Relaxed structures from a DFT study of Zn on Hf's site near the interface of amorphous HfO2 on amorphous InGaZn4O7

They can include metastable forms and reference structures, such as a clean host or a free molecule. Learned potentials proposed many of the starting structures, and made any amorphous part.

A periodic cell (Ga11Hf39In11O157Zn45, charge +1, net moment 1 μB), relaxed in r2SCAN:
263
Lattice="11 0 0 0 11 0 0 0 26.5684" pbc="T T T"
O 4.482 8.632 0.397
O 3.023 6.588 0.646
O 0.008 7.171 0.56
O 9.634 9.511 0.849
In 1.44 2.541 0.851
Zn 0.103 10.795 1.018
Zn 7.399 6.942 1.145
O 6.626 8.71 1.195
Zn 5.959 1.764 1.332
O 6.146 5.471 1.347
O 1.372 4.526 1.449
Zn 2.801 8.354 1.544
O 1.833 9.969 1.475
In 7.831 10.436 1.526
O 5.209 10.976 1.599
O 10.863 1.575 2.013
Zn 4.416 6.04 1.996
Zn 3.326 0.059 2.084
O 7.829 1.409 2.169
Zn 10.171 7.945 2.179
O 2.625 1.837 2.454
O 5.424 3.115 2.584
O 8.878 4.091 2.684
Zn 6.905 4.284 2.724
Ga 9.287 2.324 2.752
O 8.454 7.221 2.76
Zn 5.43 9.112 2.76
O 4.146 7.743 2.983
Zn 1.469 5.16 3.222
O 3.468 5.348 3.621
O 7.052 9.984 3.609
Zn 0.979 1.812 3.703
In 3.728 3.182 3.722
O 0.112 6.486 3.658
O 10.252 9.159 3.906
O 4.017 10.515 3.963
In 9.032 5.695 4.124
Zn 5.786 0.29 4.387
O 1.693 3.5 4.419
O 9.931 1.845 4.498
O 7.069 4.863 4.62
O 2.163 8.338 4.606
Zn 8.226 8.766 4.561
Ga 3.564 6.961 4.694
Zn 10.155 10.924 4.724
Ga 0.383 7.935 4.775
O 5.004 2.052 5.045
O 1.289 0.292 5.076
Ga 2.748 10.011 5.149
Zn 6.357 3.349 5.504
O 8.27 7.187 5.658
O 5.039 7.358 5.739
Zn 1.036 4.672 5.897
O 10.036 4.947 5.859
Zn 9.559 3.05 6.094
Zn 6.521 6.132 6.106
O 8.888 10.34 6.091
O 2.399 6.077 6.232
O 6.011 10.835 6.37
Ga 1.186 1.351 6.628
O 0.083 7.907 6.582
O 7.769 2.398 6.714
Zn 4.677 1.283 6.786
Zn 5.358 8.973 6.752
Ga 7.696 0.481 6.93
O 0.462 2.996 6.911
O 5.342 4.488 6.881
O 3.311 9.507 6.871
In 9.455 6.566 7.332
O 2.848 1.136 7.396
Zn 10.228 9.555 7.392
Zn 3.71 5.29 7.498
Zn 1.979 7.662 7.552
O 0.062 0.326 7.676
O 7.616 5.527 7.961
O 6.35 8.342 8.347
In 6.575 3.654 8.428
O 5.233 2.013 8.505
Ga 2.669 10.465 8.458
O 7.709 0.266 8.741
Zn 0.638 3.881 8.711
O 10.691 5.569 8.724
O 3.47 6.909 8.831
O 9.403 8.38 8.752
O 1.426 9.118 8.795
O 2.602 4.154 8.875
Zn 3.311 2.364 9.206
Ga 0.229 0.928 9.424
Zn 4.636 8.355 9.452
Zn 5.748 0.542 9.627
In 6.74 6.463 9.61
O 4.193 10.251 9.586
O 2.034 0.78 9.818
O 10.669 2.6 9.805
In 7.717 9.345 9.8
O 5.337 4.902 10.014
In 10.958 8.945 10.323
Zn 8.271 1.361 10.418
O 7.366 3.127 10.403
In 3.277 5.52 10.447
O 10.102 10.877 10.37
Ga 10.292 5.918 10.461
O 8.438 6.124 10.869
O 6.052 8.002 10.856
O 4.071 2.105 11.029
O 0.564 7.105 11.057
O 6.91 10.987 11.088
Zn 5.569 3.364 11.36
O 8.949 8.866 11.5
In 3.322 10.992 11.52
Zn 8.42 4.273 11.634
O 10.42 4.553 11.717
Zn 10.775 2.63 11.766
O 1.581 9.793 11.909
O 2.284 4.599 12.073
O 3.714 6.896 12.084
Zn 2.071 7.958 12.181
Zn 9.416 10.635 12.235
O 9.084 1.605 12.28
Zn 2.742 2.675 12.394
Zn 8.307 7.384 12.546
Ga 5.167 7.954 12.576
O 4.704 9.745 12.576
Zn 6.371 10.79 12.934
O 1.018 1.828 12.971
Zn 0.551 5.456 13.072
O 5.138 4.02 13.159
O 3.707 0.952 13.444
O 6.552 7.024 13.41
O 8.183 4.11 13.557
Zn 3.479 5.133 13.606
Zn 1.052 10.873 13.684
O 6.542 1.625 13.766
O 1.391 7.122 13.782
Ga 8.275 2.279 13.854
O 9.569 6.652 13.861
O 10.218 9.979 13.865
Zn 6.483 5.084 13.973
Zn 10.743 8.127 14.32
O 7.152 9.593 14.265
O 2.95 3.218 14.396
O 10.938 4.272 14.639
Zn 4.08 10.269 14.588
Hf 4.806 2.243 14.663
O 4.516 8.202 14.707
O 2.191 9.733 14.878
Hf 1.138 2.696 14.988
O 9.331 1.532 15.164
Hf 9.287 5.262 15.343
Hf 8.74 10.335 15.337
O 3.113 5.763 15.433
Hf 2.579 7.723 15.423
Hf 6.504 7.838 15.514
O 0.984 0.856 15.598
O 7.267 5.888 15.607
O 4.763 0.687 15.998
O 5.109 3.763 16.032
O 8.484 8.338 16.048
O 8.22 3.757 16.233
O 0.64 7.989 16.156
O 7.53 0.479 16.501
O 10.217 10.031 16.63
O 1.844 3.308 16.821
Hf 1.29 10.278 16.856
O 5.388 6.567 17.019
O 5.878 9.103 16.985
Hf 3.404 4.625 17.1
O 9.83 6.034 17.125
Hf 8.746 2.051 17.209
O 2.895 8.765 17.198
Hf 6.615 4.707 17.374
Hf 10.056 8.043 17.432
Hf 5.854 0.064 17.627
O 1.934 0.685 18.086
O 10.266 3.531 18.081
Hf 4.471 7.919 18.192
O 10.17 1.055 18.309
O 7.249 2.834 18.314
O 2.984 6.213 18.307
Hf 0.914 2.305 18.53
O 4.897 4.263 18.502
O 7.699 5.762 18.745
O 0.252 9.397 18.674
O 8.667 8.636 18.83
O 4.723 9.883 18.931
O 7.526 0.265 18.965
O 5.096 1.498 19.189
Hf 9.568 5.091 19.201
O 2.321 3.797 19.251
O 0.311 6.85 19.374
Hf 9.386 10.557 19.545
O 5.677 7.473 19.84
Hf 4.191 3.243 20.095
Hf 1.879 5.686 20.075
Hf 7.209 1.94 20.266
Hf 7.698 7.728 20.336
O 8.636 3.599 20.38
Hf 1.073 8.762 20.371
O 0.622 2.006 20.543
O 2.381 10.315 20.513
Hf 4.323 10.986 20.492
O 2.804 7.593 20.56
O 10.938 4.675 20.776
O 8.968 1.072 20.864
O 8.965 6.386 21.003
O 5.912 3.36 21.133
O 10.937 10.374 21.085
O 3.318 1.671 21.172
O 3.628 5.042 21.19
O 8.588 9.389 21.187
O 6.17 0.43 21.358
Hf 9.987 2.714 21.583
Hf 4.71 7.431 21.644
Hf 1.57 0.688 21.829
O 4.567 9.488 21.918
O 10.993 8.02 22.101
O 6.686 8.174 22.223
O 1.429 6.002 22.307
Hf 10.284 5.9 22.466
O 5.888 5.943 22.573
O 7.904 2.543 22.738
Hf 9.824 9.849 22.801
Hf 6.248 10.179 22.918
O 10.837 1.181 22.979
O 1.783 3.382 23.039
Hf 6.541 4.066 22.952
O 1.75 9.758 23.023
O 10.321 3.939 23.215
Hf 3.025 4.803 23.164
O 3.588 7.234 23.321
Hf 1.57 7.765 23.497
O 8.156 10.796 23.541
O 8.282 5.441 23.574
O 4.651 3.59 23.667
O 2.345 1.077 23.78
O 8.869 8.207 23.775
O 5.689 0.849 24.019
Hf 7.112 7.126 24.066
Hf 0.587 2.522 24.473
O 0.027 6.726 24.521
Hf 7.714 1.436 24.649
O 5.732 8.811 24.604
O 10.825 9.632 24.703
Hf 4.045 1.9 24.835
Zn 9.125 4.097 24.868
O 2.557 5.768 24.907
O 7.162 3.519 25.021
Hf 1.881 10.489 25.006
O 9.498 2.142 25.143
O 5.627 6.1 25.234
O 2.297 8.496 25.289
Hf 4.046 7.319 25.443
O 2.417 2.946 25.631
Hf 9.868 8.107 25.644
O 10.998 4.136 25.746
O 3.675 0.107 25.765
O 8.149 7.099 25.936
O 0.786 0.909 26.037
Zn 5.884 4.447 26.247
Zn 5.447 10.15 26.23
O 7.111 0.271 26.25
O 5.169 2.664 26.361
Hf 1.141 5.687 26.379

A periodic cell (Ga11Hf39In11O157Zn45, charge +4), relaxed in r2SCAN:
263
Lattice="11 0 0 0 11 0 0 0 26.5684" pbc="T T T"
O 4.399 8.6 0.377
O 10.996 7.17 0.554
O 3.036 6.619 0.663
O 9.686 9.529 0.841
In 1.488 2.55 0.855
Zn 0.145 10.811 1.028
Zn 7.378 7.031 1.146
O 6.693 8.825 1.11
Zn 5.936 1.748 1.344
O 6.181 5.505 1.338
O 1.424 4.549 1.431
In 7.907 10.467 1.542
Zn 2.819 8.375 1.556
O 1.841 9.971 1.575
O 5.19 10.973 1.643
O 10.895 1.605 2.003
Zn 4.448 6.068 2.005
O 7.857 1.446 2.121
Zn 3.333 0.066 2.168
Zn 10.175 7.957 2.177
O 2.65 1.862 2.469
O 5.455 3.15 2.586
Ga 9.313 2.35 2.736
O 8.891 4.12 2.671
Zn 6.933 4.313 2.712
Zn 5.492 9.132 2.699
O 8.444 7.244 2.765
O 4.205 7.774 2.986
Zn 1.483 5.18 3.214
O 3.484 5.379 3.611
O 0.113 6.499 3.638
O 7.078 10.005 3.614
Zn 0.992 1.835 3.713
In 3.747 3.21 3.733
O 10.246 9.159 3.91
O 4.012 10.533 4.016
In 9.056 5.71 4.119
Zn 5.786 0.275 4.401
O 1.706 3.53 4.41
O 9.935 1.858 4.483
O 7.086 4.855 4.612
O 2.176 8.335 4.592
Zn 8.23 8.777 4.575
Ga 3.587 6.979 4.699
Zn 10.161 10.934 4.718
Ga 0.395 7.942 4.767
O 5.017 2.064 5.041
O 1.279 0.295 5.077
Ga 2.735 10.009 5.171
Zn 6.391 3.327 5.5
O 8.245 7.177 5.657
O 5.064 7.355 5.75
Zn 1.046 4.681 5.9
O 10.043 4.958 5.856
Zn 9.57 3.056 6.09
Zn 6.529 6.111 6.113
O 8.885 10.34 6.082
O 2.411 6.085 6.235
O 6.008 10.843 6.391
Ga 1.184 1.349 6.632
O 0.078 7.907 6.573
O 7.777 2.403 6.72
Zn 4.67 1.294 6.78
Zn 5.365 8.977 6.752
Ga 7.701 0.485 6.927
O 0.466 2.998 6.906
O 5.363 4.509 6.867
O 3.302 9.481 6.885
In 9.463 6.56 7.334
O 2.848 1.124 7.396
Zn 10.223 9.553 7.379
Zn 3.713 5.288 7.5
Zn 1.986 7.66 7.549
O 0.07 0.312 7.68
O 7.612 5.533 7.956
In 6.586 3.654 8.433
O 6.355 8.344 8.36
O 5.216 2.031 8.514
Ga 2.665 10.457 8.454
O 7.712 0.273 8.74
Zn 0.637 3.876 8.709
O 10.693 5.566 8.73
O 9.402 8.38 8.748
O 3.476 6.902 8.836
O 1.44 9.1 8.815
O 2.606 4.149 8.877
Zn 3.303 2.358 9.21
Ga 0.226 0.921 9.424
Zn 4.628 8.357 9.436
Zn 5.761 0.531 9.587
In 6.73 6.469 9.608
O 4.196 10.253 9.589
O 2.035 0.778 9.819
O 10.665 2.592 9.803
In 7.724 9.348 9.796
O 5.338 4.902 10.021
In 10.943 8.925 10.303
Zn 8.274 1.361 10.418
O 7.36 3.122 10.41
In 3.277 5.519 10.445
O 10.109 10.863 10.377
Ga 10.285 5.909 10.463
O 8.427 6.125 10.869
O 6.027 8.009 10.864
O 4.051 2.105 11.065
O 0.547 7.103 11.079
O 6.899 10.986 11.073
Zn 5.57 3.367 11.365
O 8.938 8.869 11.513
In 3.313 10.986 11.489
Zn 8.412 4.272 11.632
O 10.412 4.545 11.719
Zn 10.763 2.622 11.759
O 1.59 9.797 11.942
O 2.284 4.593 12.075
O 3.697 6.891 12.118
Zn 2.045 7.948 12.192
Zn 9.444 10.628 12.241
O 9.079 1.591 12.283
Zn 2.73 2.675 12.398
Zn 8.292 7.375 12.535
Ga 5.162 7.948 12.564
O 4.723 9.768 12.605
Zn 6.425 10.79 12.92
O 1.008 1.825 12.973
Zn 0.544 5.45 13.065
O 5.136 4.019 13.17
O 6.532 7.037 13.431
O 3.641 0.908 13.473
O 8.178 4.107 13.56
Zn 3.483 5.144 13.598
Zn 1.07 10.869 13.681
O 6.527 1.623 13.758
Ga 8.267 2.274 13.847
O 9.55 6.639 13.85
O 1.368 7.114 13.802
O 10.222 9.986 13.894
Zn 6.483 5.09 13.971
Zn 10.705 8.119 14.298
O 7.146 9.597 14.283
O 2.953 3.187 14.367
Zn 4.092 10.246 14.547
O 10.938 4.258 14.634
Hf 4.816 2.26 14.685
O 4.492 8.242 14.726
O 2.205 9.729 14.876
Hf 1.125 2.682 14.984
O 9.329 1.531 15.162
Hf 9.279 5.244 15.32
Hf 8.731 10.343 15.343
O 3.111 5.757 15.433
Hf 2.56 7.71 15.429
Hf 6.528 7.842 15.523
O 0.977 0.83 15.594
O 7.269 5.889 15.614
O 4.754 0.656 15.961
O 5.099 3.746 16.048
O 8.514 8.332 16.045
O 0.604 8.063 16.14
O 8.208 3.748 16.228
O 7.504 0.498 16.475
O 10.175 10.071 16.713
O 1.848 3.302 16.801
Hf 1.287 10.262 16.867
O 5.374 6.565 17.005
O 5.889 9.099 16.993
Hf 3.397 4.64 17.13
O 9.841 5.996 17.116
Hf 8.72 2.051 17.198
O 2.875 8.759 17.198
Hf 6.615 4.719 17.379
Hf 10.069 7.994 17.472
Hf 5.842 0.063 17.619
O 1.951 0.682 18.076
O 10.247 3.488 18.106
Hf 4.471 7.922 18.184
O 10.193 1.04 18.279
O 7.243 2.85 18.314
O 2.972 6.232 18.32
Hf 0.942 2.312 18.525
O 4.898 4.28 18.512
O 7.7 5.787 18.744
O 0.266 9.368 18.68
O 8.658 8.622 18.821
O 7.535 0.272 18.93
O 4.71 9.887 18.923
O 5.104 1.5 19.183
O 2.321 3.814 19.224
Hf 9.564 5.105 19.219
O 0.257 6.805 19.326
Hf 9.376 10.529 19.535
O 5.653 7.468 19.839
Hf 4.192 3.254 20.104
Hf 1.85 5.686 20.09
Hf 7.199 1.942 20.25
Hf 7.68 7.719 20.33
O 8.627 3.609 20.376
Hf 1.081 8.787 20.392
O 0.618 2.009 20.522
O 2.376 10.333 20.502
Hf 4.326 10.991 20.489
O 2.766 7.58 20.602
O 8.977 1.093 20.813
O 10.926 4.669 20.792
O 8.951 6.382 21.003
O 5.911 3.346 21.14
O 10.924 10.383 21.078
O 3.314 1.681 21.154
O 3.602 5.017 21.206
O 8.582 9.39 21.168
O 6.18 0.415 21.347
Hf 9.988 2.726 21.583
Hf 4.705 7.43 21.652
Hf 1.566 0.708 21.828
O 4.552 9.487 21.922
O 10.987 8.008 22.082
O 6.681 8.178 22.223
O 1.406 5.969 22.326
Hf 10.249 5.919 22.492
O 5.907 5.936 22.559
O 7.931 2.543 22.726
Hf 9.819 9.845 22.8
Hf 6.23 10.179 22.927
O 10.825 1.176 22.97
O 1.713 3.345 23.01
Hf 6.526 4.056 22.96
O 1.747 9.752 22.989
O 10.315 3.936 23.236
Hf 2.99 4.77 23.176
O 3.574 7.19 23.314
Hf 1.565 7.757 23.475
O 8.148 10.782 23.54
O 8.298 5.444 23.573
O 4.623 3.574 23.656
O 2.364 1.077 23.764
O 8.879 8.189 23.757
O 5.712 0.878 24.001
Hf 7.11 7.126 24.073
Hf 0.558 2.486 24.501
O 0.023 6.725 24.514
Hf 7.712 1.43 24.649
O 5.722 8.785 24.611
O 10.829 9.634 24.677
Hf 4.075 1.88 24.868
Zn 9.104 4.079 24.874
O 2.566 5.734 24.934
O 7.157 3.511 24.997
Hf 1.908 10.474 24.976
O 9.502 2.124 25.159
O 5.631 6.082 25.224
O 2.272 8.474 25.261
Hf 4.04 7.298 25.421
O 2.402 2.935 25.597
Hf 9.874 8.121 25.641
O 3.714 0.056 25.725
O 10.98 4.129 25.759
O 8.141 7.126 25.935
O 0.824 0.887 26.037
O 7.069 0.28 26.259
Zn 5.897 4.437 26.252
Zn 5.496 10.043 26.331
O 5.136 2.671 26.399
Hf 1.112 5.684 26.363

A periodic cell (Ga11Hf39In11O157Zn45, charge +2), relaxed in r2SCAN:
263
Lattice="11 0 0 0 11 0 0 0 26.5684" pbc="T T T"
O 0.022 7.188 0.611
O 3.058 6.752 0.667
In 1.557 2.53 0.803
O 9.592 9.52 0.882
Zn 0.047 10.838 1.015
Zn 7.284 7.109 1.122
O 6.38 8.855 1.062
O 6.131 5.535 1.329
Zn 5.971 1.806 1.351
O 1.484 4.531 1.411
O 1.774 9.964 1.53
In 7.779 10.413 1.581
O 5.151 0.064 1.794
Zn 2.564 8.305 1.783
O 10.873 1.634 1.974
Zn 4.417 6.049 2.017
Zn 3.258 0.053 2.194
Zn 10.104 7.963 2.202
O 7.801 1.383 2.313
O 2.615 1.863 2.478
O 5.422 3.197 2.577
Ga 9.282 2.337 2.743
O 8.874 4.111 2.672
Zn 6.913 4.348 2.696
O 8.379 7.252 2.753
Zn 5.424 9.12 2.83
O 4.101 7.786 2.936
Zn 1.432 5.151 3.203
O 3.444 5.39 3.612
O 0.089 6.493 3.639
O 7.021 9.947 3.643
Zn 0.952 1.851 3.694
In 3.725 3.219 3.721
O 10.222 9.158 3.925
O 3.971 10.513 4.045
In 9.008 5.721 4.111
Zn 5.758 0.327 4.332
O 1.685 3.535 4.411
O 9.953 1.867 4.49
O 7.053 4.882 4.606
O 2.129 8.341 4.552
Zn 8.209 8.783 4.614
Ga 3.53 6.967 4.714
Zn 10.144 10.939 4.725
Ga 0.352 7.931 4.782
O 4.992 2.08 5.029
O 1.251 0.295 5.079
Ga 2.692 10.004 5.195
Zn 6.36 3.358 5.489
O 8.252 7.185 5.673
O 5.041 7.392 5.684
O 10.026 4.965 5.847
Zn 1.023 4.69 5.896
Zn 9.553 3.065 6.083
Zn 6.501 6.142 6.102
O 8.873 10.351 6.092
O 2.396 6.096 6.229
O 5.989 10.854 6.351
Ga 1.166 1.357 6.629
O 0.076 7.915 6.589
O 7.759 2.411 6.703
Zn 5.348 8.994 6.728
Zn 4.659 1.295 6.765
Ga 7.671 0.493 6.918
O 0.459 3.01 6.909
O 5.339 4.519 6.869
O 3.261 9.454 6.896
In 9.447 6.565 7.338
O 2.835 1.11 7.377
Zn 10.211 9.566 7.398
Zn 3.696 5.291 7.506
Zn 1.97 7.679 7.572
O 0.046 0.336 7.683
O 7.611 5.527 7.967
O 6.332 8.347 8.331
In 6.567 3.661 8.422
O 5.211 2.029 8.493
Ga 2.649 10.467 8.467
O 7.685 0.276 8.731
Zn 0.632 3.888 8.712
O 10.693 5.58 8.726
O 3.458 6.912 8.835
O 9.383 8.389 8.754
O 1.402 9.13 8.82
O 2.599 4.159 8.876
Zn 3.304 2.368 9.208
Ga 0.22 0.939 9.429
Zn 4.627 8.364 9.433
Zn 5.742 0.553 9.609
In 6.735 6.472 9.608
O 4.183 10.259 9.586
O 2.029 0.798 9.816
O 10.665 2.611 9.811
In 7.7 9.357 9.794
O 5.334 4.909 10.016
In 10.928 8.953 10.33
Zn 8.271 1.365 10.417
O 7.361 3.129 10.4
O 10.086 10.895 10.376
In 3.28 5.526 10.45
Ga 10.287 5.924 10.463
O 6.044 8.019 10.846
O 8.432 6.132 10.872
O 4.066 2.114 11.039
O 6.899 0.001 11.082
O 0.547 7.119 11.069
Zn 5.572 3.371 11.362
In 3.319 0.001 11.514
O 8.936 8.885 11.504
Zn 8.419 4.274 11.627
O 10.42 4.562 11.72
Zn 10.773 2.637 11.771
O 1.581 9.812 11.92
O 2.292 4.606 12.08
O 3.71 6.911 12.088
Zn 2.064 7.972 12.169
Zn 9.416 10.646 12.249
O 9.081 1.613 12.288
Zn 2.746 2.682 12.402
Zn 8.305 7.393 12.539
Ga 5.167 7.967 12.565
O 4.714 9.767 12.587
Zn 6.395 10.8 12.934
O 1.02 1.839 12.979
Zn 0.568 5.46 13.061
O 5.145 4.031 13.164
O 6.547 7.042 13.408
O 3.698 0.958 13.455
O 8.188 4.121 13.556
Zn 3.487 5.142 13.616
Zn 1.053 10.888 13.69
O 6.54 1.633 13.773
O 1.393 7.13 13.775
Ga 8.274 2.289 13.858
O 9.556 6.678 13.868
O 10.217 9.992 13.882
Zn 6.492 5.103 13.962
Zn 10.747 8.137 14.311
O 7.169 9.599 14.275
O 2.961 3.223 14.388
O 10.95 4.286 14.634
Zn 4.087 10.278 14.578
Hf 4.815 2.261 14.679
O 4.521 8.229 14.712
O 2.195 9.751 14.879
Hf 1.144 2.707 14.994
O 9.333 1.546 15.173
Hf 9.294 5.27 15.326
O 3.114 5.777 15.448
Hf 2.584 7.736 15.406
Hf 8.747 10.341 15.363
Hf 6.521 7.859 15.509
O 0.98 0.872 15.619
O 7.274 5.909 15.602
O 4.761 0.688 15.994
O 5.117 3.78 16.045
O 0.643 7.996 16.146
O 8.479 8.36 16.107
O 8.217 3.775 16.227
O 7.519 0.499 16.495
O 10.229 10.035 16.661
O 1.867 3.316 16.815
Hf 1.31 10.281 16.864
O 5.389 6.568 17.011
O 5.885 9.106 17
Hf 3.406 4.653 17.127
O 9.832 6.035 17.114
Hf 8.747 2.067 17.197
O 2.908 8.762 17.188
Hf 6.618 4.738 17.362
Hf 10.095 8.039 17.455
Hf 5.846 0.074 17.636
O 1.955 0.681 18.103
O 10.274 3.523 18.068
Hf 4.484 7.927 18.18
O 10.171 1.046 18.301
O 7.255 2.881 18.302
O 2.998 6.233 18.366
Hf 0.926 2.299 18.524
O 4.911 4.285 18.507
O 0.345 9.367 18.658
O 7.716 5.843 18.759
O 7.537 0.299 18.944
O 8.764 8.654 18.933
O 4.739 9.872 18.964
O 5.095 1.483 19.17
O 2.323 3.801 19.228
Hf 9.61 5.117 19.181
O 0.287 6.791 19.335
Hf 9.381 10.596 19.562
O 5.629 7.394 19.843
Hf 4.188 3.217 20.068
Hf 1.869 5.668 20.105
Hf 7.227 1.998 20.225
Hf 7.672 7.632 20.268
O 8.663 3.631 20.364
Hf 1.082 8.779 20.396
O 0.608 1.975 20.525
Hf 4.363 10.959 20.548
O 2.409 10.303 20.622
O 2.744 7.547 20.707
O 8.973 1.119 20.841
O 10.949 4.659 20.779
O 8.985 6.376 20.978
O 3.348 1.667 21.149
O 5.905 3.355 21.107
O 10.881 10.336 21.061
O 6.213 0.498 21.321
O 3.559 4.918 21.264
O 8.373 9.537 21.301
Hf 9.987 2.732 21.584
Hf 4.741 7.371 21.694
Hf 1.604 0.754 21.866
O 4.766 9.43 21.901
O 10.978 7.944 22.077
O 6.763 7.975 22.159
O 1.406 5.889 22.392
Hf 10.259 5.88 22.468
Hf 6.707 10.079 22.594
O 7.952 2.563 22.714
O 5.879 5.856 22.652
O 1.688 3.07 22.891
Hf 9.986 9.872 22.9
O 10.858 1.084 23.025
Hf 6.497 3.975 22.956
O 1.513 9.717 23.03
O 10.346 3.907 23.242
Hf 2.871 4.547 23.175
O 3.591 7.2 23.356
O 8.386 5.436 23.522
Hf 1.575 7.709 23.465
O 8.327 10.856 23.626
O 2.582 0.852 23.745
O 4.593 3.517 23.654
O 8.896 8.241 23.804
O 5.767 0.87 23.994
Hf 7.222 7.003 24.058
O 6.243 8.921 24.449
Hf 0.466 2.483 24.524
O 0.051 6.76 24.556
Hf 7.676 1.418 24.721
Hf 4.15 1.796 24.84
O 10.816 9.685 24.841
Zn 9.089 4.091 24.899
O 2.54 5.647 24.928
O 7.139 3.553 24.992
Hf 1.893 10.457 25.031
O 4.972 9.008 25.086
O 9.484 2.134 25.188
O 5.665 6.196 25.279
O 2.31 8.473 25.278
Hf 3.931 7.138 25.42
O 2.352 2.923 25.463
Hf 9.863 8.12 25.7
O 10.946 4.168 25.769
O 3.615 0.142 26.003
O 0.809 0.9 26.04
O 8.186 7.045 25.962
Zn 5.894 4.441 26.258
O 7.066 0.427 26.391
O 5.079 2.69 26.408
Hf 1.082 5.677 26.379
Zn 5.342 10.286 26.537
